Calculated properties

Within PBEsol on HSE06 geometries, As on Ga's site next to O on As's site in zinc-blende GaAs (F-43m) (charge 0, spin 1/2, about C3v symmetry, nucleus: As with 4 Ga at 2.45 to 2.48 Å, 8.31 Å from the atom with the most spin, mean of 6 alike) (remark: this charge is never the stable one; the cell is far too small for this state; the isotropic part lacks core polarization; in a test radical the isotropic part was over 25% off the all-electron value) is found to have a ⁷⁵As isotropic hyperfine coupling constant a_iso of 59.0 MHz and a b(⁷⁵As) (anisotropic hf term, A∥ = a + 2b) of 2.30 MHz.